{"compound": "ZrCu₂Se₂S", "space_group": "C2/m, monoclinic", "method": "HSE", "calculated band gap [eV]": 1.19}
{"compound": "Cu₅Y₁₈KSi₆S₄₂", "space_group": "R3, rhombohedral", "method": "r2SCANh", "calculated band gap [eV]": 2.75}
{"compound": "Ge4TeSe3", "space_group": "Pmn21", "method": "G0W0 with spin-orbit coupling", "calculated band gap [eV]": 0.78}
{"compound": "barium silver scandium oxide Ba₂AgScO₄", "space_group": "P4/mmm, tetragonal", "method": "G0W0 with spin-orbit coupling", "calculated band gap [eV]": 3.34}
{"compound": "magnesium zirconium tin oxide Mg₁₆ZrSn₁₅O₄₈", "space_group": "R3, rhombohedral", "method": "r2SCANh", "calculated band gap [eV]": 4.57}
{"compound": "Hg4BeSe5", "space_group": "I-4", "method": "HSE", "calculated band gap [eV]": 0.58}
{"compound": "copper mercury gallium selenide CuHg₂GaSe₄", "space_group": "I4̄2m, tetragonal", "method": "HSEsol", "calculated band gap [eV]": 0.49}
{"compound": "KSbO3", "space_group": "R-3", "method": "HSE", "calculated band gap [eV]": 4.68}